A complex of a strontium-for-lanthanum substitution and an yttrium-for-lanthanum substitution (SrLa–YLa) in hexagonal lanthana (charge -1, atom: Y with 7 O at 2.22 to 2.76 Å, part of the defect) was studied in HSE06 ΔSCF on r2SCAN geometries (remark: such values missed their lab check, which had only other elements), where its Y 3d XPS chemical shift vs. Y on the La site (q = 0) equals -0.17 eV. A complex of a magnesium-for-titanium substitution and an yttrium-for-titanium substitution (MgTi–YTi) in anatase titanium dioxide (I4$_1$/amd) (charge -1, atom: Y with 6 O at 2.12 to 2.27 Å, part of the defect) was studied in PBEsol ΔSCF on r2SCAN geometries (remark: such values missed their lab check, which had only other elements), where its Y 3d XPS chemical shift vs. Y on the Ti site (q = -1) equals 0.71 eV. A complex of an yttrium-for-hafnium substitution and a lithium interstitial (Y$_{Hf}$–Li$_{i}$) in monoclinic hafnia (charge 0, atom: Y with 7 O at 2.16 to 2.38 Å, part of the defect) was studied in r2SCAN ΔSCF (remark: such values missed their lab check, which had only other elements), where its Y 3d XPS chemical shift vs. Y on the Hf site (q = -1) equals 0.32 eV, its initial-state Y 3d binding-energy shift with respect to the Y_Hf defect with charge -1 equals 0.32 eV and its final-state contribution to the Y 3d core-level shift relative to Y on the Hf site in charge state -1 equals 0.00 eV. An oxygen–yttrium divacancy (VO–VY) in cubic yttria (charge -3, on the Y site with 6 O at 2.28 Å, atom: Y with 5 O at 2.21 to 2.42 Å, 2.3 Å from the defect) was studied in r2SCAN ΔSCF (remark: such values missed their lab check, which had only other elements), where its Y 3d binding energy shift with respect to the corresponding site in the pristine bulk equals -1.56 eV, its Y 3d core-level shift with respect to the site-averaged pristine bulk value equals -1.59 eV, its initial-state contribution to the Y 3d core-level shift relative to the same site in the perfect crystal equals -0.92 eV and its screening contribution to the Y 3d binding-energy shift with respect to the corresponding site in the pristine crystal equals -0.64 eV.